We ran MACE-MPA-0 (machine-learned potential) on the (100) face of Ca$_2$GePt$_2$ in No. 43 (9.7 Å film) and found that its surface energy σ is 0.99 J/m². When the (110) surface of TiNi2Cu in P4/mmm (10.7 Å film) is calculated with HSE06 (remark: doubtful: it includes the strain energy of another functional's geometry), the surface energy σ is 1.80 J/m².